DFT-HSE06 run on CuAgCdSiTe4 (I-4, #82) finished: theoretical band-gap energy = 1.16 eV